DFT results

ordered CdSiAs0.5P1.5 in C2 / r²SCAN / elastic constant C44: 51.2 GPa / elastic constant C55: 33.8 GPa / elastic constant C66: 54.7 GPa / elastic constant C15: -18.2 GPa / elastic constant C25: 3.2 GPa / elastic constant C35: 10.1 GPa
MoNiPt6 in C2/m / r²SCAN / elastic constant C46: -12.3 GPa
AlCu2SSe2 in Cc / r²SCAN / elastic constant C44: 15.4 GPa / elastic constant C55: 22.8 GPa / elastic constant C66: 30.0 GPa / elastic constant C15: 8.8 GPa / elastic constant C25: -9.1 GPa / elastic constant C35: -3.0 GPa
Fe4MgO36P12 in P1 / r2SCAN+U / elastic constant C11: 134 GPa / elastic constant C12: 54.8 GPa / elastic constant C13: 53.6 GPa / elastic constant C22: 166 GPa / elastic constant C23: 44.7 GPa / elastic constant C33: 139 GPa
TmNiO3 in P21/c / r2SCAN+U / elastic constant C46: 0.6 GPa
La4Sb2AsTe in P2/m / r2SCAN+rVV10 / elastic constant C11: 107 GPa / elastic constant C12: 32.3 GPa / elastic constant C13: 46.9 GPa / elastic constant C22: 107 GPa / elastic constant C23: 47.2 GPa / elastic constant C33: 92.4 GPa
AgPt4Si3Sr2 in P-4m2 / r²SCAN / elastic constant C11: 155 GPa / elastic constant C12: 92.2 GPa / elastic constant C13: 115 GPa / elastic constant C33: 161 GPa / elastic constant C44: 32.3 GPa / elastic constant C66: 14.1 GPa
Ca2PdZn4Ga3 in P-4m2 / r²SCAN / elastic constant C11: 111 GPa / elastic constant C12: 34.8 GPa / elastic constant C13: 58.1 GPa / elastic constant C33: 116 GPa / elastic constant C66: 21.6 GPa
Th2S3-type titanium sesquioxide / r2SCAN+U / elastic constant C11: 454 GPa / elastic constant C12: 81.0 GPa / elastic constant C13: 151 GPa / elastic constant C22: 378 GPa / elastic constant C23: 118 GPa / elastic constant C33: 362 GPa
InOSc2 in Cmcm / r²SCAN / elastic constant C11: 162 GPa / elastic constant C12: 35.8 GPa / elastic constant C13: 131 GPa / elastic constant C22: 164 GPa / elastic constant C23: 48.6 GPa / elastic constant C33: 151 GPa
Al19CrO30 in P1 / r2SCAN+U / elastic constant C24: -21.9 GPa / elastic constant C25: 2.1 GPa / elastic constant C26: 1.1 GPa / elastic constant C34: 5.7 GPa / elastic constant C35: -3.9 GPa / elastic constant C36: 2.9 GPa
Al5CaPd2 in Immm / r²SCAN / elastic constant C44: 45.9 GPa / elastic constant C55: 46.9 GPa / elastic constant C66: 53.7 GPa